Q: What does DFT-PBEsol give for MgGa2S2Se2 (space group C2)?
A: The lattice parameter a is 7.832 Å, the b-axis lattice constant is 10.40 Å, the c lattice constant is 5.526 Å, the density is 3.931 g cm⁻³, the mean NN distance is 2.348 Å and the interaxial angle β in the conventional cell is 133.6 °.

Q: What does r²SCAN+rVV10 give for FeI₂ (space group P3̄m1)?
A: The lattice parameter a is 4.001 Å, the c lattice constant is 6.728 Å, the density is 5.513 g cm⁻³ and the mean NN distance is 2.816 Å.
When it is measured, a = 4.04, c = 6.74 Å (CdI2 type) and the density is 5.31 g/cm³ (given as specific gravity).

Q: What does DFT-PBEsol give for CrGe₂S₃ (space group Immm) (uniaxial strain ∥ [001]: +2.4%)?
A: The lattice parameter a is 3.619 Å, the b-axis lattice constant is 5.223 Å, the c lattice constant is 11.34 Å, the density is 4.549 g cm⁻³, the mean NN distance is 2.548 Å and the minimum distance from Ge to its nearest neighbors is 2.610 Å.

Task: estimate the DFT-PBEsol result for SrSnS₃ (space group P6₃/mmc).
Answer: lattice parameter a 6.701 Å, c lattice constant 6.238 Å, density 4.141 g cm⁻³ and mean NN distance 2.701 Å

Task: estimate the DFT-r2SCAN result for HfTi3N4 (space group Cmmm).
Answer: lattice parameter a 6.100 Å, b-axis lattice constant 8.631 Å, c lattice constant 3.060 Å, density 7.795 g cm⁻³, mean NN distance 2.143 Å and minimum distance from Ti to its nearest neighbors 2.127 Å

Q: What does DFT-PBEsol give for RuO2 (space group P42/mnm) (-1.2% biaxial strain in the (001) plane)?
A: The lattice parameter a is 4.415 Å, the c lattice constant is 3.121 Å, the density is 7.266 g cm⁻³, the mean NN distance is 1.919 Å, the minimum distance from O to its nearest neighbors is 1.919 Å and the distance from oxygen to the furthest atom in its first coordination sphere is 1.970 Å.
In the lab, unstrained RuO2 (tetragonal, P42/mnm) shows a = 4.51, c = 3.11 Å and a density of 6.97 g/cm³ (relative density).

Q: What does DFT-PBEsol give for FeCoO₂ (space group P3m1) (uniaxial strain ∥ [0001]: -0.75%)?
A: The lattice parameter a is 3.064 Å, the c lattice constant is 13.78 Å, the density is 6.529 g cm⁻³, the mean NN distance is 2.100 Å, the minimum distance from Co to its nearest neighbors is 2.089 Å and the distance from cobalt to the furthest atom in its first coordination sphere is 2.116 Å.

Q: What does DFT-r2SCAN give for cubic BaTiO₃ (space group Pm3̄m)?
A: The lattice parameter a is 3.998 Å, the density is 6.061 g cm⁻³, the mean NN distance is 2.164 Å and the shortest distance between titanium and a neighbouring atom is 1.999 Å.
Measurements on it find a = 4 Å (cubic perovskite) and a density of 6.02 g/cm³ (cubic).

Task: estimate the DFT-PBE result for Al₃InN₂As₂ (space group P3m1) (P3m1 configuration, 22% heteroatomic pairs).
Answer: lattice parameter a 3.692 Å, c lattice constant 12.13 Å, density 4.332 g cm⁻³ and mean NN distance 2.092 Å

Q: What does DFT-PBEsol give for MgCdZn8O10 (space group P3m1) (+1% uniaxial strain along [1-100])?
A: The lattice parameter a is 3.287 Å, the c lattice constant is 26.45 Å, the density is 5.542 g cm⁻³, the mean NN distance is 1.984 Å, the minimum distance from O to its nearest neighbors is 1.951 Å and the distance from oxygen to the furthest atom in its first coordination sphere is 2.216 Å.

Q: What does r²SCAN+rVV10 give for ScGeSbTe₄ (space group R3m) (-2% isotropic strain within the (0001) plane)?
A: The lattice parameter a is 4.088 Å, the c lattice constant is 42.82 Å, the density is 6.026 g cm⁻³, the mean NN distance is 2.875 Å, the minimum distance from Sb to its nearest neighbors is 2.927 Å and the distance from antimony to the furthest atom in its first coordination sphere is 3.236 Å.

Q: What does rev-vdW-DF2 give for TiMoTe₄ (space group P6̄m2) (-3% isotropic strain within the (0001) plane)?
A: The lattice parameter a is 3.527 Å, the c lattice constant is 14.19 Å, the density is 7.106 g cm⁻³, the mean NN distance is 2.746 Å, the minimum distance from Mo to its nearest neighbors is 2.735 Å and the distance from molybdenum to the furthest atom in its first coordination sphere is 2.735 Å.

Q: What does DFT-PBEsol give for D03 TaW₃?
A: The lattice parameter a is 6.361 Å, the density is 18.90 g cm⁻³ and the mean NN distance is 2.755 Å.

Task: estimate the DFT-PBEsol result for WTiO₄ (space group I4̄m2) (external pressure of 20 GPa).
Answer: lattice parameter a 3.831 Å, c lattice constant 8.069 Å, density 8.293 g cm⁻³, mean NN distance 1.916 Å, minimum distance from Ti to its nearest neighbors 1.915 Å and distance from titanium to the furthest atom in its first coordination sphere 2.040 Å

Task: estimate the DFT-PBEsol result for ordered In₀.₅Al₀.₅ (space group R3̄m) (external pressure of 2 GPa).
Answer: lattice parameter a 3.123 Å, c lattice constant 14.46 Å, density 5.782 g cm⁻³, mean NN distance 3.010 Å, minimum distance from Al to its nearest neighbors 3.010 Å and distance from aluminum to the furthest atom in its first coordination sphere 3.123 Å

Task: estimate the DFT (LDA) result for PdPtCo₂O₄ (space group C2/m) (-2% isotropic strain within the (010) plane).
Answer: lattice parameter a 11.57 Å, b-axis lattice constant 2.837 Å, c lattice constant 4.718 Å, density 10.46 g cm⁻³, mean NN distance 1.865 Å and minimum distance from Co to its nearest neighbors 1.838 Å

Task: estimate the DFT-PBE result for hexagonal MoSi₂ (+2% isotropic strain within the (0001) plane).
Answer: lattice parameter a 4.710 Å, c lattice constant 6.538 Å, density 6.033 g cm⁻³, mean NN distance 2.563 Å, minimum distance from Si to its nearest neighbors 2.556 Å and distance from silicon to the furthest atom in its first coordination sphere 2.743 Å
When unstrained MoSi2 (CrSi2 type (C40), high-temperature, P6222) is measured, a = 4.605 Å. When unstrained MoSi2 (β, CrSi2 type, P6222) is measured, the density is 6.32 g/cm³.

Task: estimate the DFT-PBE result for Mo₆IrAu (space group Pm3̄).
Answer: lattice parameter a 5.022 Å, density 12.65 g cm⁻³, mean NN distance 2.540 Å, minimum distance from Au to its nearest neighbors 2.821 Å and distance from gold to the furthest atom in its first coordination sphere 2.821 Å

Q: What does DFT-r2SCAN give for Ba₃Si₆N₂O₁₂ (space group P3̄) (uniaxial strain ∥ [11̄00]: -1%)?
A: The lattice parameter a is 7.470 Å, the c lattice constant is 6.501 Å, the density is 4.202 g cm⁻³, the mean NN distance is 1.772 Å, the minimum distance from Si to its nearest neighbors is 1.588 Å and the distance from silicon to the furthest atom in its first coordination sphere is 1.732 Å.
Experiment gives unstrained Ba3Si6N2O12 (P-3) a = 7.505, c = 6.47 Å.

Q: What does DFT (LDA) give for Li₂NbBiO₆ (space group R3) (uniaxial strain ∥ [0001]: +1%)?
A: The lattice parameter a is 5.289 Å, the c lattice constant is 14.11 Å, the density is 6.003 g cm⁻³, the mean NN distance is 2.000 Å, the minimum distance from Li to its nearest neighbors is 2.082 Å and the distance from lithium to the furthest atom in its first coordination sphere is 2.280 Å.

Q: What does DFT-PBEsol give for ordered Ga₀.₂Al₀.₈As (space group R3m)?
A: The lattice parameter a is 4.016 Å, the c lattice constant is 49.15 Å, the density is 4.008 g cm⁻³, the mean NN distance is 2.458 Å, the minimum distance from As to its nearest neighbors is 2.454 Å and the distance from arsenic to the furthest atom in its first coordination sphere is 2.462 Å.

Task: estimate the DFT-PBEsol result for Ba₂MnCrO₆ (space group P4/mmm) (remark: not the ground state).
Answer: lattice parameter a 3.895 Å, c lattice constant 7.834 Å, density 6.673 g cm⁻³ and mean NN distance 2.104 Å

Q: What does DFT-r2SCAN give for Sc₂GaAlO₆ (space group Cm) (uniaxial strain ∥ [010]: -3%)?
A: The lattice parameter a is 11.88 Å, the b-axis lattice constant is 2.964 Å, the c lattice constant is 6.389 Å, the density is 4.357 g cm⁻³, the mean NN distance is 1.909 Å and the minimum distance from Sc to its nearest neighbors is 1.958 Å.

Task: estimate the DFT-PBEsol result for LiSr3IrO6 (space group R-3c) (+1% biaxial strain in the (0001) plane).
Answer: lattice parameter a 9.682 Å, c lattice constant 11.02 Å, density 6.215 g cm⁻³, mean NN distance 2.140 Å, minimum distance from Li to its nearest neighbors 2.247 Å and distance from lithium to the furthest atom in its first coordination sphere 2.247 Å